Compound & Symmetry & Method & Result \\
\hline
AgRbF3 & #221 & DFT (r2SCAN) & density 5.05 g/cm³; energy above competing phases -31 meV/atom; cohesive energy 3.30 eV/atom; states at Fermi level 0.28 per eV per atom \\
Co2LaAs3 & #4 & r²SCAN+rVV10 & density 7.17 g/cm³; energy above competing phases 73 meV/atom; cohesive energy 4.59 eV/atom; states at Fermi level 0.30 per eV per atom \\
CdCu3SbS5 & #81 & r²SCAN+rVV10 & density 4.81 g/cm³; energy above competing phases 32 meV/atom; cohesive energy 3.58 eV/atom; states at Fermi level 0.11 per eV per atom \\
Sr6LiCs3Si16 & #122 & DFT (r2SCAN) & density 2.99 g/cm³; energy above competing phases 164 meV/atom; cohesive energy 3.62 eV/atom \\
MgNi2Bi & Cmcm & r²SCAN+rVV10 & density 8.22 g/cm³; energy above competing phases 71 meV/atom; cohesive energy 3.63 eV/atom; states at Fermi level 0.66 per eV per atom \\
GeW2O7 & #2 & r²SCAN+U+rVV10 & density 8.51 g/cm³ \\
YNb3O6 & P-62m & DFT (r2SCAN) & density 6.02 g/cm³; energy above competing phases -26 meV/atom; cohesive energy 7.04 eV/atom \\
Al3Ni9Mn4B2 & #166 & DFT (r2SCAN) & density 6.91 g/cm³; energy above competing phases 137 meV/atom; cohesive energy 4.65 eV/atom; states at Fermi level 0.38 per eV per atom \\